First-principles data

We ran r2SCAN+rVV10 on CaIn4Ni(010) (Cmcm) (nonmagnetic calculation) and found that its work function Φ is 4.14 eV.
We ran r2SCAN meta-GGA on Hf2Ni(332) (I4/mcm) (nonmagnetic calculation) and found that its work function Φ is 3.98 eV.
We ran r2SCAN meta-GGA on the (211) surface of Mn3Si (Pm-3n) and found that its work function Φ is 4.04 eV.
We ran GGA-PBEsol on the (101) surface of SrZnBi2 (I4/mmm) and found that its work function Φ is 3.77 eV.
When the (30-2) surface of CaCu4P2 (P21/c) is calculated with r2SCAN meta-GGA, the work function Φ is 4.24 eV.
We ran r2SCAN meta-GGA on the (210) surface of DyPtSi (Pnma) and found that its work function Φ is 3.84 eV.
When Au7Pd(110) (Fm-3m) is calculated with r2SCAN meta-GGA, the work function Φ is 5.07 eV.
We ran r2SCAN+rVV10 on NaTl(111) (Cmcm) and found that its work function Φ is 2.91 eV.
When C3Hf2Nb2(0001) (R-3m) is calculated with r2SCAN meta-GGA, the work function Φ is 4.67 eV.
When Ge3Sb3Sc10(10-12) (P-62m) is calculated with r2SCAN meta-GGA, the work function Φ is 3.62 eV.
We ran r2SCAN meta-GGA on CoFeSi(101) (Pnma) and found that its work function Φ is 4.62 eV.
We ran r2SCAN meta-GGA on Mg5Pd2(11-20) (P63/mmc) and found that its work function Φ is 3.76 eV.
When MnU(110) (Fd-3m) is calculated with GGA-PBEsol, the work function Φ is 3.92 eV.
When AsIn2Pt8(112) (P4/mmm) is calculated with r2SCAN meta-GGA, the work function Φ is 4.96 eV.
When Fe2Ge2Mn(102) (Pmma) is calculated with r2SCAN meta-GGA, the work function Φ is 4.21 eV.
When MgNi2Tb2(310) (P4/mbm) (nonmagnetic calculation) is calculated with r2SCAN+rVV10, the work function Φ is 3.46 eV.
We ran r2SCAN meta-GGA on the (116) surface of Pd4Cu3Al2 (I4/mmm) and found that its work function Φ is 4.52 eV.
When Al3Pd2Y(11-21) (P6/mmm) is calculated with r2SCAN meta-GGA, the work function Φ is 4.21 eV.
When CsCl-type ZnZr(111) is calculated with r2SCAN+rVV10, the work function Φ is 3.99 eV.
When the (100) surface of Y2Ge (Pnma) is calculated with r2SCAN+rVV10, the work function Φ is 3.09 eV.
We ran r2SCAN meta-GGA on RuSc2Zn3(11-20) (P63/mmc) and found that its work function Φ is 3.96 eV.
We ran r2SCAN meta-GGA on Co2PbZr2(111) (P4/mbm) and found that its work function Φ is 3.83 eV.
We ran r2SCAN meta-GGA on CaGe2LiNi2(10-12) (P-3m1) (nonmagnetic calculation) and found that its work function Φ is 3.82 eV.
We ran r2SCAN meta-GGA on HoPt(110) (Cmcm) and found that its work function Φ is 2.56 eV.
When GdLa2Si2(201) (P4/mbm) is calculated with r2SCAN meta-GGA, the work function Φ is 3.21 eV.
We ran DFT-LDA on BiNbTi2(001) (P42/mmc) and found that its work function Φ is 3.94 eV.
We ran r2SCAN meta-GGA on B2 GaRh(211) and found that its work function Φ is 4.70 eV.
When In4MgNi(114) (I4/mcm) (nonmagnetic calculation) is calculated with r2SCAN+rVV10, the work function Φ is 4.14 eV.
When Ag2CdPbSTe3(010) (Cm) is calculated with r2SCAN+rVV10, the work function Φ is 4.76 eV.
We ran r2SCAN+rVV10 on the (110) surface of In7Te (Fm-3m) and found that its work function Φ is 4.35 eV.
We ran r2SCAN meta-GGA on Ga6Mg5(131) (Cmmm) and found that its work function Φ is 4.03 eV.
When Ir2Si3(0001) (P63/mmc) is calculated with r2SCAN meta-GGA, the work function Φ is 4.67 eV.